Simulation summary

* Mg2Si (Fm-3m), +2.4% uniaxial strain along [111], other dimensions held: optB88-vdW calculated smallest valence-to-conduction band gap at the same k-point 1.709 eV; vs expt.: unstrained Mg2Si (Fm-3m): smallest direct gap 2.17 eV